At the PBE level, CaCdF4 in P4/mmm, No. 123 shows a static relative permittivity of 9.4.
According to MACE-MPA-0 (machine-learned potential), Zn2SSe in Cm, No. 8 has a formation energy per atom of -0.76 eV atom⁻¹.